{"formula": "MgCdRh8Zn4Si2", "sg": "I4/mmm", "xc": "DFT (LDA)", "remark": "doubtful: it includes the strain energy of another functional's geometry", "energy of formation [eV per atom]": -0.56}
{"formula": "orthorhombic B4Co3Fe4Mn", "sg": "Amm2", "xc": "PBEsol+DMFT", "largest lasting moment of a d shell in the paramagnet [μB]": 2.351, "largest instantaneous moment of a d shell [μB]": 2.862}
{"formula": "monoclinic Cu2Te", "sg": "C2/m", "xc": "vdW-DF3-opt2", "volume [Å³ per atom]": 18.5}
{"formula": "orthorhombic BaMnP2V", "sg": "F222", "xc": "DFT-PBEsol", "remark": "not the ground state", "density of states within about 0.4 eV of the Fermi level [states/eV per atom]": 0.799, "spin polarisation near the Fermi level [%]": 6.72, "largest spin moment on one atom [μB]": 1.851, "energy relative to the I-4m2 order [meV/atom]": 18.17}
{"formula": "orthorhombic Co3FePd3", "sg": "Imm2", "xc": "MACE-MPA-0 (machine-learned potential)", "volume [Å³ per atom]": 13.3}
{"formula": "monoclinic As4Ca3Cd2", "sg": "C2/m", "xc": "DFT-PBEsol", "remark": "without LO-TO splitting", "top optical phonon [cm⁻¹]": 215}
{"formula": "SiO2", "sg": "P212121", "case": "-1% biaxial strain in the (010) plane", "xc": "BEEF-vdW", "hole mass (harmonic mean over directions) [m_e]": 1.991}
{"formula": "monoclinic AgNi3SbSn2", "sg": "Cm", "case": "at p = 8 GPa", "xc": "LAK", "computed band gap [eV]": 0.00}
{"formula": "rhombohedral IrNi2Sc4Zn", "sg": "R-3m", "case": "uniaxial [1-100] strain of -1.5%", "xc": "vdW-DF-C09", "density of states within about 0.2 eV of the Fermi level [states/eV per atom]": 0.622}
{"formula": "kesterite Cu2Se4SnZn", "case": "uniaxial [100] strain of -3%", "xc": "DFT-HSE06", "computed smallest direct gap [eV]": 0.746, "measured": "unstrained Cu2Se4SnZn (I-4): band gap = 1.0 eV (direct)"}
{"formula": "tetragonal BaFeLaO6Ru", "sg": "I-4", "xc": "DFT-PBEsol", "net moment [μB per atom]": 0.43}
{"formula": "monoclinic MoO8RuW", "sg": "Cm", "case": "under biaxial strain of +0.75% in the (100) plane", "xc": "DFT-PBEsol", "volume [Å³ per atom]": 13.3}